DFT results

Q: What does DFT-HSE06 give for the (0 1 0) facet of monoclinic La6SbTe3S2 (space group C2/m, monoclinic) (film thickness 19.6 Å)?
A: The computed Eg is 0.0 eV.